Calculated properties

Calculations on the reaction Co(CH2CHCH2)(CO)3(g) + 1/2 H2(g) → Co(s) + CH3CHCH2(g) + 3 CO(g) with ωB97M-V with measured sublimation enthalpies (remark: this method missed its lab check) yield a Δ_rH(298 K) of -0.45 eV.
With CCSD(T) with measured sublimation enthalpies, we obtain for the reaction of W(CO)6 gas with 18 H2 gas to form solid tungsten, 6 CH4(g) and 6 H2O(g) a Δ_rH(298 K) of -10.11 eV.
With ωB97M(2) with measured sublimation enthalpies and rev-vdW-DF2's formation energy of the solid, we obtain for the reaction Mo((CH3)3CN)2(N(CH3)2)2(g) + Si2H6(g) → MoSi2(s) + 2 (CH3)3CNH2(g) + 2 CH3NCH2(g) + 2 H2(g) (remark: the same calculation in ωB97M-V missed its lab check) a Δ_rH(298 K) of -1.74 eV.
Calculations on the reaction Co(Me-amd)2(g) + Si2H6(g) → CoSi2(s) + 2 CH3CHNCH3(g) + 2 HCN(g) + 4 H2(g) (Me-amd: N,N'-dimethylacetamidinate) with ωB97M-V with measured sublimation enthalpies and rev-vdW-DF2's formation energy of the solid (remark: this method missed its lab check) yield a Δ_rH(298 K) of 0.14 eV.
With CCSD(T) with measured sublimation enthalpies, we obtain for the reaction 3 MoO2Br2(g) + 4 NH3(g) → Mo(s) + 2 MoOBr3(g) + 2 H2(g) + 2 N2(g) + 4 H2O(g) a Δ_rH(298 K) of 1.15 eV.
Calculations on the reaction Rh(MeCp)(chd)(g) + 12 HCOOH(g) → Rh(s) + C6H6(g) + 18 CO(g) + 21/2 H2(g) + 6 H2O(g) (chd: 1,3-cyclohexadiene) with CCSD(T) with measured sublimation enthalpies yield a Δ_rH(298 K) of 9.66 eV.
Calculations on the reaction Ru(hfac)2(CO)2(g) + 4 N2H4(g) → Ru(s) + 6 HCN(g) + 6 CO(g) + N2(g) + 12 HF(g) (hfac: hexafluoroacetylacetonate) with ωB97M-V with measured sublimation enthalpies (remark: this method missed its lab check) yield a Δ_rH(298 K) of 1.70 eV.
With CCSD(T) with measured sublimation enthalpies, we obtain for the reaction of Pt(PF3)4 gas with 4 H2O2 gas to form solid platinum, 4 POF3(g) and 4 H2O(g) a Δ_rH(298 K) of -15.22 eV.
Calculations on the reaction Cu(hfac)2(g) + H2(g) → Cu(s) + 2 Hhfac(g) (Hhfac: hexafluoroacetylacetone (enol), hfac: hexafluoroacetylacetonate) with ωB97M-V with measured sublimation enthalpies (remark: this method missed its lab check) yield a Δ_rH(298 K) of -0.68 eV.
With ωB97M-V with measured sublimation enthalpies, we obtain for the reaction Ni(iPr-dad)2(g) + 42/5 chd(g) → Ni(s) + 42/5 C6H6(g) + 6 C2H4(g) + 4 HCN(g) + 52/5 H2(g) (chd: 1,3-cyclohexadiene, iPr-dad: 1,4-diisopropyl-1,4-diazabutadiene) (remark: this method missed its lab check) a Δ_rH(298 K) of 6.83 eV.
Calculations on the reaction Ir(hfac)(CO)2(g) + 3 O3(g) + 9/2 H2(g) → Ir(s) + CF3CHO(g) + CO2(g) + 3 CO(g) + 3 O2(g) + CH4(g) + H2O(g) + 3 HF(g) (hfac: hexafluoroacetylacetonate) with ωB97M(2) with measured sublimation enthalpies (remark: the same calculation in ωB97M-V missed its lab check) yield a Δ_rH(298 K) of -12.62 eV.
With ωB97M(2) with measured sublimation enthalpies and rev-vdW-DF2's formation energy of the solid, we obtain for the reaction ScCp2Cl(g) + 5/14 Si3H8(g) → ScSi(s) + 2 CpH(g) + 1/14 SiCl2(g) + 6/7 HCl(g) (remark: the same calculation in ωB97M-V missed its lab check) a Δ_rH(298 K) of 2.46 eV.
Calculations on the reaction Ti(CH3)2Cp2(g) + SiHCl3(g) + 5 H2(g) → TiSi(s) + 6 C2H4(g) + 3 HCl(g) with ωB97M-V with measured sublimation enthalpies and rev-vdW-DF2's formation energy of the solid (remark: this method missed its lab check) yield a Δ_rH(298 K) of 2.91 eV.